formula & symmetry & method & lowest optical phonon at the zone centre (negative if imaginary) [cm⁻¹] \\
\hline
CoFe$_4$Pt$_3$ & C2/m, #12 & SevenNet-l3i5 (machine-learned potential) & 43.82 \\